- transition state of the gas-phase addition Mo((CH3)3CN)2Cl2 + H2 → MoH((CH3)3CNH)((CH3)3CN)Cl2, singlet reaction channel: ωB97X-D3(BJ) abs(ν_imag) 1537 cm^-1, bond length d_Mo–H of the additional bond between the two reacting species 1.80 Å, Mo-H Mayer bond order (extra bond between the reactants) 0.32, net charge of the first reactant fragment from Hirshfeld population analysis -0.05 e